Simulation summary

crystal	symmetry	system	functional	remark	result
ordered Zr0.5Ti0.5Si0.75Ge0.25	P1, No. 1	neutral interstitial oxygen, 32-atom cell	r²SCAN	-	density of states within about 0.4 eV of the Fermi energy 0.395 states/eV per atom
ordered Li4Au2GaAs0.5P0.5	Pm, No. 6	-	GGA-PBEsol	-	density of states within about 0.4 eV of the Fermi energy 0.229 states/eV per atom; ΔE_mix vs. R3m Li4Au2GaAs and R3m Li4Au2GaP 0.565 meV per atom
ordered W0.5Mo0.5N	Pmm2, No. 25	neutral interstitial hydrogen, 32-atom cell	GGA-PBEsol	-	density of states within about 0.4 eV of the Fermi energy 0.486 states/eV per atom
WTaS2Se2	P3m1, No. 156	-	LDA	doubtful	density of states within about 0.4 eV of the Fermi energy 0.360 states/eV per atom